Computed values

Q: What does hybrid DFT (HSE06) give for Ba24 O31 Ru1 S1 Zr3 [No. 25]?
A: The theoretical energy gap is 2.3 eV.

Task: estimate the DFT (r2SCAN) result for S4 Sc2 Sn1 [No. 62].
Answer: formation enthalpy -1.7 eV/atom